Formula & System & Method & Remark & μ_Rh in the PAW sphere at defect charge state q = +5 [Bohr magnetons] & μ_Rh in the PAW sphere at defect charge state q = +4 [Bohr magnetons] & μ_Rh in the PAW sphere at defect charge state q = +3 [Bohr magnetons] & μ_Rh in the PAW sphere at defect charge state q = 0 [Bohr magnetons] \\
\hline
LiNbO3-type LiTaO$_3$ & rhodium substituting for lithium ($\mathrm{Rh_{Li}}$) & DFT (r2SCAN) & the spin is unsure & 1.30 & 1.07 & 0.66 & 1.67 \\